Simulation summary

MgGeBi$_2$ (P$\bar{3}$m1, trigonal) by r²SCAN+rVV10 → E$_{form}$ -0.05 eV atom⁻¹
Sn$_2$RuSe$_6$ (R$\bar{3}$, rhombohedral) by r²SCAN+rVV10 → E$_{form}$ -0.26 eV atom⁻¹
YAgIn (Imm2, orthorhombic), spin-unpolarized by r2SCAN → E$_{form}$ -0.51 eV atom⁻¹
Cu$_2$AgIn$_3$ (P2$_1$/c, monoclinic) by r2SCAN → E$_{form}$ -0.04 eV atom⁻¹
LaTaCuSi (P4/nmm, tetragonal) by r2SCAN → E$_{form}$ -0.45 eV atom⁻¹
Co3Rh (P63/mmc) by r2SCAN → E$_{form}$ 0.00 eV atom⁻¹
GaSnSbSe5 (P-1) by r²SCAN+rVV10 → E$_{form}$ -0.46 eV atom⁻¹
IrTeF$_7$ (C2, monoclinic) by r²SCAN+rVV10 → E$_{form}$ -1.89 eV atom⁻¹
MnRuO$_4$ (I4$_1$md, tetragonal) by r2SCAN → E$_{form}$ -1.60 eV atom⁻¹
Pb$_2$TcO$_4$ (P4$_2$/mbc, tetragonal) by r2SCAN → E$_{form}$ -1.44 eV atom⁻¹
AgVO$_2$(NO$_3$) (P2$_1$/m, monoclinic) by r²SCAN+U+rVV10 → E$_{form}$ -1.12 eV atom⁻¹
Ca$_2$YFeO$_5$ (P6$_3$/mmc, hexagonal) by r2SCAN → E$_{form}$ -2.91 eV atom⁻¹
KLaGe (Pnma, orthorhombic) by r2SCAN → E$_{form}$ -0.51 eV atom⁻¹
Zn$_3$InN$_3$ (Pmn2$_1$, orthorhombic) by r2SCAN → E$_{form}$ 0.01 eV atom⁻¹
Mn$_2$Fe$_3$Ge$_3$ (Cmcm, orthorhombic) by r2SCAN → E$_{form}$ -0.07 eV atom⁻¹
BaCu$_2$O$_2$ (I4$_1$/amd, tetragonal) by r²SCANh → E$_{form}$ -1.52 eV atom⁻¹
Bi$_6$Po$_2$Te$_4$Se$_3$ (P$\bar{3}$m1, trigonal) by r²SCAN+D4 → E$_{form}$ -0.32 eV atom⁻¹
TlRuO$_4$ (P2, monoclinic) by r2SCAN → E$_{form}$ -0.93 eV atom⁻¹
H<sub>6</sub>ThY<sub>3</sub> (R-3m) by r²SCANh → E$_{form}$ -0.70 eV atom⁻¹
La$_2$GeTe$_4$ (P4/mmm, tetragonal) by r²SCAN+rVV10 → E$_{form}$ -1.09 eV atom⁻¹
NaLa$_2$RuO$_6$ (P2$_1$/c, monoclinic) by r2SCAN → E$_{form}$ -2.65 eV atom⁻¹
HgBF$_4$ (R$\bar{3}$m, rhombohedral) by rev-vdW-DF2 → E$_{form}$ -2.37 eV atom⁻¹
Cu$_3$FeO$_6$ (Ia$\bar{3}$, cubic) by r²SCAN+U → E$_{form}$ -0.74 eV atom⁻¹
AuS (C2/m), no spin by r²SCAN+rVV10 → E$_{form}$ -0.08 eV atom⁻¹
Ba$_2$Sb (I4/mmm, tetragonal) by r2SCAN → E$_{form}$ -1.09 eV atom⁻¹
Ti$_3$BO (Pnma, orthorhombic) by r2SCAN → E$_{form}$ -1.54 eV atom⁻¹
CsCl-type VRu by r2SCAN → E$_{form}$ -0.31 eV atom⁻¹
Sr$_2$YFe$_3$O$_8$ (P4/mmm, tetragonal) by r²SCAN+U → E$_{form}$ -2.58 eV atom⁻¹
InGaSb$_4$ (R3m, rhombohedral) by r²SCAN+rVV10 → E$_{form}$ -0.06 eV atom⁻¹
CrSn$_3$P$_4$ (P2/c, monoclinic) by r²SCAN+rVV10 → E$_{form}$ 0.00 eV atom⁻¹
Sr$_3$GaO$_2$ (C2/m, monoclinic) by r2SCAN → E$_{form}$ -2.10 eV atom⁻¹
CuTiS$_2$ (C2/m, monoclinic) by r²SCAN+rVV10 → E$_{form}$ -1.13 eV atom⁻¹